Calculated properties

CsAuBr2Cl (Cm, monoclinic), sheared by +2.25% between the [100] and [010] axes by DFT (PBEsol) → mean distance to the nearest neighbour 2.685 Å, shortest distance from Cs to its first shell of neighbours 3.742 Å, longest distance from Cs to its first shell of neighbours 3.905 Å
TaSnS4, two-dimensional crystal by DFT (PBEsol) → mean distance to the nearest neighbour 2.486 Å, height between the outermost atoms 3.169 Å, lattice constant a 3.450 Å, lattice constant b 6.128 Å, mean distance from the Sn site to its 6 nearest neighbours 2.650 Å
ScBi2GaO6 (R-3), on the lattice of ScBi2AlO6 by DFT (PBEsol) → mean distance to the nearest neighbour 2.054 Å, mean distance from the Ga site to its 6 nearest neighbours 1.962 Å
HfZrCN (P3m1, trigonal), keeping the HfMoCN lattice by DFT (PBE) → mean distance to the nearest neighbour 2.246 Å, mean distance from the Zr site to its 6 nearest neighbours 2.269 Å
zinc thioaluminate, two-dimensional crystal by DFT (PBEsol) → mean distance to the nearest neighbour 2.260 Å, height between the outermost atoms 8.923 Å, lattice constant a 3.641 Å, mean distance from the Zn site to its 6 nearest neighbours 2.466 Å
YGaGe (P-62m, hexagonal), keeping the YGaPb lattice by DFT (PBEsol) → mean distance to the nearest neighbour 2.807 Å, mean distance from the Ge site to its 4 nearest neighbours 2.910 Å
SnSb2Te4 (I-4m2), on the lattice of GeSb2Te4 by DFT (PBEsol) → mean distance to the nearest neighbour 2.975 Å, mean distance from the Sn site to its 6 nearest neighbours 2.994 Å
TiZr2O6 (I4/mmm, tetragonal), keeping the HfZr2O6 lattice by DFT (PBEsol) → mean distance to the nearest neighbour 2.177 Å, mean distance from the Ti site to its 8 nearest neighbours 2.155 Å